r2SCAN run on monoclinic PdAuZn6 in C2/m, No. 12 finished: calculated VBM–CBM gap = 0.0 eV
r2SCAN run on hexagonal BaPt5 in P6/mmm, No. 191 finished: color coordinate L* = 83, CIE 1976 a* coordinate = -1, CIELAB yellow-blue coordinate b* = -1, colour coordinate C* (CIELAB) = 1
r2SCAN run on tetragonal CaLaPd5Ga2 in P4/mmm, No. 123 finished: unscreened free-electron (Drude) plasma energy = 4.25 eV, lowest bare plasma energy over all polarisations = 3.96 eV, lowest plasmon energy = 10.95 eV, percentage of solar radiation absorbed by an opaque slab = 42 %, T_vis of a 10 nm film = 25 %, width of the energy range where the principal components of Re ε differ in sign = 0.00 eV
r2SCAN run on tetragonal Hf8Al in I4/mmm, No. 139 finished: unscreened free-electron (Drude) plasma energy = 2.93 eV, lowest plasmon energy = 16.76 eV, −Re(ε)/Im(ε) at a wavelength of 633 nm = 0.36, percentage of solar radiation absorbed by an opaque slab = 38 %, T_vis of a 10 nm film = 26 %, width of the energy range where the principal components of Re ε differ in sign = 0.00 eV
r2SCAN+rVV10 run on trigonal YSb4Te7 in P-3m1, No. 164 finished: plasma energy = 2.19 eV, Fermi-surface rms average of v_F = 3.84 ×10⁵ m/s, ρ_0 × λ = 42.5 ×10⁻¹⁶ Ω m², smallest principal plasma frequency = 1.32 eV, maximum Drude plasma frequency = 2.52 eV, best-axis ρλ = 33.1 ×10⁻¹⁶ Ω m²
r2SCAN run on orthorhombic hafnium titanate in P21212, No. 18 finished: E(VB) − E(VB−1) = 0.04 eV
r2SCAN run on K3Cu8S6 in C2/m finished: elastic stiffness C44 = 15.7 GPa, elastic stiffness C55 = 13.1 GPa, elastic stiffness C66 = 19.5 GPa, elastic stiffness C15 = 2.7 GPa, elastic stiffness C25 = 4.5 GPa, elastic stiffness C35 = 14.1 GPa
r2SCAN run on BaMg9In2 in I41/amd finished: optical reflectivity R at 450 nm = 78 %, optical reflectivity R at 550 nm = 75 %, optical reflectivity R at 633 nm = 74 %, optical reflectivity R at 650 nm = 74 %